First-principles data

mBEEF run on ordered Hf0.75Ti0.25N (Cmmm), neutral vacancy on the Ti sublattice, supercell size: 32 atoms, reference: pure elements (remark: doubtful: it includes the strain energy of another functional's geometry) finished: energy of formation = 1.31 eV
PBEsol run on TiMo7 (P4/mmm), neutral Ti-on-Mo antisite defect (site 4 of 4), in the molybdenum-rich limit, using a cell of 32 atoms finished: energy of formation = 0.55 eV
PBEsol run on ordered In0.375Ga0.625P (Cm), neutral In-on-Ga antisite defect (site 5 of 5), supercell size: 48 atoms, reference: pure elements finished: energy of formation = 0.35 eV
r²SCAN run on Ba2SrZn (P4/mmm), neutral Sr-on-Ba antisite defect, supercell size: 32 atoms, reference: pure elements finished: energy of formation = 0.05 eV